Calculated properties

## AlScZn₂Se₅ (R3m)
optB86b-vdW results
ρ: 4.65 g/cm^3
E_hull (compound itself excluded from the hull): 83 meV atom⁻¹

## Na2SrSi4 (I-42m)
HSE06 results
theoretical energy band gap: 1.61 eV

## Ti₃Zn₂O₈ (P3), (21̄1̄1)-oriented surface
r2SCAN results
surface energy per unit area: 0.94 J/m2

## Mo₂InN₃ (P6₃/mmc)
r2SCAN results
net spin moment: 0.00 μB/atom